DFT results

Formula  System  Functional  Remark  Ionization energy [eV]
BiSb₃Se₃Te₃  atomically thin sheet  HSE06@PBE  doubtful  5.69